Formula	Case	Theory	Remark	E_ads (negative if bound) [eV]	Change in adsorbate binding energy from the clean surface (positive = weakened, negative = strengthened) [eV]
Ru(cymene)(chd) adsorbed on Ru(0001) precovered with 0.6 cymene per nm²	1.59 nm² cell, chd: 1,3-cyclohexadiene, cymene: p-cymene	r²SCAN+rVV10//rev-vdW-DF2	the same calculation in rev-vdW-DF2 missed its lab check on clean surfaces	-1.94	0.40